{"compound": "bare Pt(111)", "system": "surface Pt atom (bonded to 9 Pt, and to C of the adsorbate; 0.1 Å above the adsorbate-free surface's top heavy atom; one of 5 alike) beside the adsorbed product of the step Mo(CO)6 → Mo(CO)5* + CO*, coverage 0.94 per nm²", "method": "r2SCAN ΔSCF on r2SCAN+rVV10 geometries", "remark": "its lab check passed, but had no case like this; the program warned about the relaxation's electronic state; the product may have lower forms", "binding energy of the Pt 4f7/2 photoemission line (zero at the Fermi level, calibrated using one measured line) [eV]": 71.18, "binding energy offset of the platinum 4f7/2 photoemission peak from the substrate's own peak [eV]": 0.12, "initial-state part of BE(Pt 4f7/2) − BE(substrate Pt 4f7/2) [eV]": -0.21, "Pt 4f7/2 XPS shift due to final-state effects, measured from the substrate's own peak [eV]": 0.33}
{"compound": "amorphous oxide of In and Ga in the atomic ratio 1:2", "system": "O atom (bonded to 1 In and 2 Ga; 3.98 Å from the defect) at interstitial H (charge +1; as a hydroxyl; nearest metals Ga at 2.5 Å, Ga at 2.5 Å, Ga at 2.7 Å, Ga at 3.3 Å and Ga at 3.5 Å)", "method": "r²SCAN", "remark": "such values missed their lab check; a learned potential made the glass", "¹⁷O C_Q [MHz]": 4.88, "ηQ": 0.76}
{"compound": "bare Mo(110) surface relative to amorphous SiO2 with 4.1 OH nm⁻²", "system": "initial uptake of MoCl5 after the inhibitor benzenethiol (100 Pa; a layer with a one-molecule gap in each cell wherever it stays), at 10 Pa precursor", "method": "transition-state theory on rev-vdW-DF2//r2SCAN+rVV10 (no better than guessing on published processes)", "remark": "this method missed its lab check on sticking probabilities; first steps on ideal surfaces, not a film's selectivity; one patch of a glass that a learned potential made; the slab has a lower form; this approach missed its lab check on selectivity; uptake on Mo(110) may be too high; uptake on SiO2 may be too low", "log10 of the Mo(110)/SiO2 uptake rate ratio at 250 °C": 2.0, "log10 of the Mo(110)/SiO2 uptake rate ratio at 400 °C": 2.5, "log10 of the Mo(110)/SiO2 uptake rate ratio at 550 °C": 2.8}
{"compound": "amorphous phase of Al2SiO5", "system": "reaction Si-O + H2O → Si-OH + H-O of one molecule with one Si-O bond, attack at the Si of one SiO4 unit, 1.6 Å bond taken as typical, leaving O shared by 2 Si with a bridging angle of 137°", "method": "r2SCAN+rVV10", "remark": "this method missed its lab check on reaction energies; a learned potential made the glass; other bonds change too; the search is unsure in glasses with a metal; the attacked bond doesn't fully break", "reaction Gibbs energy at 25 °C and 1 bar partial pressure of each gas [eV]": 1.34, "reaction Gibbs energy at 400 °C and 1 bar partial pressure of each gas [eV]": 2.01, "reaction Gibbs energy at 900 °C and 1 bar partial pressure of each gas [eV]": 2.87}